Calculated properties

## InScAsI [P-6m2], at 2 GPa
vdW-DF-C09 results
calculated bandgap: 0.00 eV

## Ca3Ag3PAs2 [P-6], +1.2% biaxial strain parallel to (0001)
AM05 results
calculated bandgap: 0.00 eV

## rhombohedral perovskite KNbO3
HSE06@PBE results
calculated bandgap: 4.00 eV

## MgCd2ZnO4 (magnesium cadmium zinc oxide) [P3m1], -1.5% biaxial strain parallel to (11-20)
HSE06@PBE results
calculated bandgap: 1.77 eV

## thortveitite-type Zn2V2O7
HSE06 results
calculated bandgap: 3.66 eV

## Pb2TiSnO6 (lead titanium tin oxide) [P4/mmm], P4/mmm ordered phase, 67% dissimilar pairs
HSE06 results
calculated bandgap: 3.53 eV

## LaCuTi2O6 (lanthanum copper titanium oxide) [P4/mmm]
PBEsol results
calculated bandgap: 0.92 eV

## AlB3N4 [Pmm2]
HSE06@PBE results
calculated bandgap: 4.07 eV

## beta-GaS [P63/mmc]
HSE06@PBE results
calculated bandgap: 2.23 eV
lab value: band gap 2.5 eV

## PbZnSeTe [P3m1]
PBE results
calculated bandgap: 0.40 eV

## RePdAgIn [F-43m], on the lattice of MnPdAgIn
r2SCAN results
calculated bandgap: 0.00 eV

## AgIn [P3m1]
PBE results
calculated bandgap: 0.00 eV

## MgCd2ZnS4 (magnesium cadmium zinc sulfide) [P3m1]
HSE06@PBE results
calculated bandgap: 2.45 eV

## NbWMo5 [Fmm2], -0.8% uniaxial strain along [001]
PBE results
calculated bandgap: 0.00 eV

## LaLuO3 (lanthanum lutetium oxide) [P3m1]
HSE06 results
calculated bandgap: 5.76 eV
lab value: LaLuO3 (perovskite, Pnma): optical gap 5.6 eV

## HfSSe [P3m1], (0001) plane strained biaxially by +2%, remaining dimensions unchanged
GW (G₀W₀@PBE) results
calculated bandgap: 1.62 eV

## Mg3CdZn2O6 [Cm], +1% biaxial strain in the (001) plane
PBEsol results
calculated bandgap: 1.39 eV

## Ga4AsP3 [P-43m]
GLLB-SC results
calculated bandgap: 2.06 eV
lab value: GaP0.75As0.25 (alloy, F-43m): band gap 2.12 eV (300 K, indirect, single-crystal epitaxial film, optical measurement)

## AlB5N6 [P3m1]
PBE+D3 results
calculated bandgap: 3.28 eV

## rutile HfO2
mBJ results
calculated bandgap: 5.60 eV
lab value: HfO2 (phase not stated): band gap 5.8 eV (approximate value)

## SnGeO2 [P4mm]
PW91 results
calculated bandgap: 0.59 eV

## Cs2CdSeSO6 [R3m], under 3 GPa pressure
HSE06@PBE results
calculated bandgap: 4.95 eV

## PbTiCSn [Pmm2]
PBEsol results
calculated bandgap: 0.00 eV

## Ta5NbSb2 [P-4m2], -2% biaxial strain in the (001) plane
LDA results
calculated bandgap: 0.00 eV